Simulation summary

## MoSSe in P3m1, trigonal
r2SCAN+rVV10 results
formation energy: -0.9 eV/atom

## B2 VRu in Pm-3m
DFT-PBE results
formation energy: -0.2 eV/atom